Calculated properties

DFT-PBEsol gives InP (space group P4_2/mnm) a stiffness matrix element C33 of 118.8 GPa, a stiffness matrix element C44 of 23.98 GPa, a ν_H of 0.345, a H_V (empirical estimate) of 3.198 GPa, a longitudinal wave velocity of the polycrystalline aggregate of 4.448 km/s and a polycrystalline transverse sound velocity of 2.166 km/s. Experimentally, InP (F-43m) has a microindentation hardness of 4.3 GPa (300 K). Experimentally, InP (zincblende, F-43m) has a Poisson's ratio of 0.37 (single crystal, 300 K, stress and strain within (111) plane, derived from measured elastic constants, ultrasound velocity), a longitudinal speed of sound of 5.13 km/s (300 K) and a transverse speed of sound of 3.103 km/s (300 K, one of two shear modes).
rVV10 predicts that TiMo2Se6 (space group P3m1) has a stiffness matrix element C33 of 48.42 GPa, a stiffness matrix element C44 of 12.13 GPa and a ν_H of 0.267.
DFT-PBEsol gives NbRh2 (space group P6_3/mmc) a stiffness matrix element C33 of 414.1 GPa, a stiffness matrix element C44 of 39.54 GPa, a ħω_p (directional average) of 3.885 eV, an ω_p (basal plane) of 3.324 eV, an ω_p ∥ c of 4.817 eV and a direction-averaged ρλ of 10.49 10⁻¹⁶ Ω m².
DFT-PBEsol gives HfCoGe (space group P4/nmm) a stiffness matrix element C33 of 337.2 GPa, a stiffness matrix element C44 of 83.14 GPa, a ν_H of 0.273, a longitudinal wave velocity of the polycrystalline aggregate of 5.099 km/s, a polycrystalline transverse sound velocity of 2.850 km/s and a θ_D^el of 383.4 K.
DFT (r2SCAN) gives ordered PbS0.5Se0.5 (space group R-3m) a stiffness matrix element C33 of 80.27 GPa, a stiffness matrix element C44 of 45.74 GPa, a ν_H of 0.264, a longitudinal wave velocity of the polycrystalline aggregate of 3.509 km/s, a polycrystalline transverse sound velocity of 1.988 km/s and a θ_D^el of 216.6 K.
DFT-PBEsol predicts that TiIr3 (space group P6_3/mmc) has a stiffness matrix element C33 of 609.4 GPa, a stiffness matrix element C44 of 143.8 GPa, a ν_H of 0.270, a longitudinal wave velocity of the polycrystalline aggregate of 5.482 km/s, a polycrystalline transverse sound velocity of 3.077 km/s and a θ_D^el of 421.8 K.
DFT-PBEsol predicts that YTiMoIr2 (space group I-4m2) has a stiffness matrix element C33 of 259.5 GPa, a stiffness matrix element C44 of 54.66 GPa, a ħω_p (directional average) of 3.773 eV, an ω_p (basal plane) of 4.083 eV, an ω_p ∥ c of 3.061 eV and a direction-averaged ρλ of 13.67 10⁻¹⁶ Ω m².
DFT-PBEsol gives Mg3RhCu2 (space group P4/mmm) a stiffness matrix element C33 of 106.8 GPa, a stiffness matrix element C44 of 67.76 GPa, a ħω_p (directional average) of 6.369 eV, an ω_p (basal plane) of 6.169 eV, an ω_p ∥ c of 6.751 eV and a direction-averaged ρλ of 10.63 10⁻¹⁶ Ω m².